| formula | system | method | remark | result |
|---|---|---|---|---|
| atomic Pt overlayer on Si-terminated PtSi(011), with axes b < a < c | 1.58 nm² surface supercell | RPBE//rev-vdW-DF2 | not checked against measurements; the surface itself rearranges; at best metastable in rev-vdW-DF2; lies above a mixture of thinner and denser layers in rev-vdW-DF2; may be far too high, as forms that rebuild the surface were set aside | integral formation energy per adsorbate at 13.3 nm⁻², Pt(s) reference -0.06 eV; integral formation energy per adsorbate at 15.2 nm⁻², Pt(s) reference -0.07 eV; integral formation energy per adsorbate at 15.8 nm⁻², Pt(s) reference -0.06 eV |
| molybdenum (321) substrate carrying an adsorbed layer of atomic chlorine | 1.11 nm² surface supercell | rev-vdW-DF2 | - | adlayer formation energy per adsorbate at 0.9/nm², with gas-phase Cl2 as the reference state -3.28 eV; adlayer formation energy per adsorbate at 3.6/nm², with gas-phase Cl2 as the reference state -3.22 eV; adlayer formation energy per adsorbate at 5.4/nm², with gas-phase Cl2 as the reference state -3.10 eV; adlayer formation energy per adsorbate at 7.2/nm², with gas-phase Cl2 as the reference state -2.97 eV; adlayer formation energy per adsorbate at 9.0/nm², with gas-phase Cl2 as the reference state -2.80 eV; adlayer formation energy per adsorbate at 10.8/nm², with gas-phase Cl2 as the reference state -2.65 eV |
| an adlayer of CN on Rh(211) | 1.07 nm² cell | r2SCAN+rVV10//rev-vdW-DF2 | the slab's lower magnetic state isn't used | Ē_f per adsorbate (θ = 0.9 nm⁻², zero of energy: CH4(g), NH3(g), H2(g)) 1.29 eV; Ē_f per adsorbate (θ = 2.8 nm⁻², zero of energy: CH4(g), NH3(g), H2(g)) 1.33 eV; Ē_f per adsorbate (θ = 3.7 nm⁻², zero of energy: CH4(g), NH3(g), H2(g)) 1.57 eV; Ē_f per adsorbate (θ = 5.6 nm⁻², zero of energy: CH4(g), NH3(g), H2(g)) 1.93 eV; Ē_f per adsorbate (θ = 7.5 nm⁻², zero of energy: CH4(g), NH3(g), H2(g)) 2.18 eV; Ē_f per adsorbate (θ = 8.4 nm⁻², zero of energy: CH4(g), NH3(g), H2(g)) 2.31 eV |
| acetylacetonate (acac) adlayer on Ru(0001) | 1.59 nm² cell, acac: acetylacetonate | rev-vdW-DF2 | not checked against measurements | Ē_f per adsorbate (θ = 4.4 nm⁻², zero of energy: CH4(g), H2O(g), H2(g)) 4.59 eV |
| surface-bound CHC on the mixed Co/Si-terminated (110) plane of CoSi2 | 1.21 nm² surface supercell | RPBE//rev-vdW-DF2 | not checked against measurements | average formation energy per adsorbate with respect to CH4 and H2 gases, 0.8 adsorbates/nm² 3.74 eV; average formation energy per adsorbate with respect to CH4 and H2 gases, 3.3 adsorbates/nm² 3.83 eV; average formation energy per adsorbate with respect to CH4 and H2 gases, 4.9 adsorbates/nm² 3.94 eV; average formation energy per adsorbate with respect to CH4 and H2 gases, 6.6 adsorbates/nm² 4.08 eV |
| tetragonal MoSi2(112) slab with Si termination and a NH2 adsorbate layer | 1.24 nm² surface supercell | r2SCAN+rVV10//rev-vdW-DF2 | not checked against measurements; the surface itself rearranges; may be far too high, as forms that rebuild the surface were set aside | average formation energy per adsorbate with respect to NH3 and H2 gases, 16.1 adsorbates/nm² -0.25 eV |
| (10-12) facet of NbSi2, Si-terminated, with adsorbed Si atoms | 1.53 nm² surface supercell | RPBE//rev-vdW-DF2 | not checked against measurements; the surface itself rearranges | average formation energy per adsorbate with respect to SiH4 and H2 gases, 2.0 adsorbates/nm² -0.22 eV; average formation energy per adsorbate with respect to SiH4 and H2 gases, 3.9 adsorbates/nm² -0.17 eV; average formation energy per adsorbate with respect to SiH4 and H2 gases, 5.9 adsorbates/nm² -0.17 eV |
| N(CH3)2 adsorbed on W(110) | 1.14 nm² surface supercell | optB88-vdW//rev-vdW-DF2 | a forced packing, past saturation | Ē_f per adsorbate (θ = 6.1 nm⁻², zero of energy: CH4(g), NH3(g), H2(g)) 1.27 eV; Ē_f per adsorbate (θ = 7.0 nm⁻², zero of energy: CH4(g), NH3(g), H2(g)) 1.92 eV |